rev-vdW-DF2 predicts that atomic H adsorbed on Mo(321) precovered with 3.6 N(CH3)2 per nm² (1.11 nm² cell) has a net Bader charge on the adsorbate of -0.44 e, a work function change on adsorption of 0.06 eV and a highest harmonic wavenumber of the adsorbate of 1348 cm-1.